DFT results

acetone adsorbed on Co(0001), with a full layer of H in fcc hollows, undissociated, 1.19 molecules/nm² / rev-vdW-DF2 (remark: not checked against measurements; at best metastable, as a reacted form is lower in r2SCAN+rVV10) / ΔE_ads (negative means binding) -0.34 eV
HF2⁻-mediated cleavage of the Si-O bond of Si(OH)F2-OH in water, microsolvated by 3 extra waters, 1 mol/L etchant, associative route / ωB97M-V/SMD//B3LYP-D4 (remark: this method missed its lab check) / electronic energy ΔE of the prereaction complex referenced to the free reactants -58.4 kJ/mol / TS1 electronic energy relative to the free reactants (Si-F bond forms) -48.5 kJ/mol / electronic energy of adduct IM1 with respect to the separated reactants -80.0 kJ/mol / electronic energy of the second transition state relative to the separated reactants (Si-O forms and H transfer) -45.0 kJ/mol / E_elec rel. to isolated reactants (2nd intermediate, adduct) -58.9 kJ/mol / electronic energy of transition state 3, where the silicon–oxygen bond breaks and hydrogen is transferred, relative to infinitely separated reactants -44.9 kJ/mol
Si dangling bond (Si_3≡Si•) with added H near the HfO2/Si(001) interface, 0.7 Å inside the Si from interface 2, where its bottom (001) surface meets HfO2 / DFT (r2SCAN) (remark: one site in one model; a lower structure may be missing; the same calculation in HSE06 missed its lab check) / binding energy E_b referenced to an isolated H atom, positive for a bound state, with the defect charge unchanged at 0 3.44 eV / hydrogen binding energy referenced to the free atom for a Fermi level at the silicon valence band edge (positive when bound) 3.29 eV / hydrogen binding energy referenced to the free atom for a Fermi level in the middle of the silicon band gap (positive when bound) 2.91 eV / energy gained on binding a free hydrogen atom when the Fermi level lies at the conduction band minimum of silicon 2.53 eV
shorted capacitor of wurtzite Al0.67Sc0.33N (0001) on Ti-ended TiN(111) and under Ru(0001), 8 cation planes thick, ordered alloy with zigzag chains of the rarer cation, rock-salt TiN and hcp Ru strained to fit the film, abrupt single-domain model, polarized toward the top interface, planes counted from the interface that the polarization points away from / r2SCAN+rVV10 (remark: not checked against measurements; the bottom electrode is strained by up to 5.6%) / N(E_F) in cation plane 1 0.058 per eV per cation / N(E_F) in cation plane 2 0.0071 per eV per cation / N(E_F) in cation plane 3 0.00076 per eV per cation / N(E_F) in cation plane 4 0.00011 per eV per cation / N(E_F) in cation plane 5 0.00025 per eV per cation / N(E_F) in cation plane 6 0.0015 per eV per cation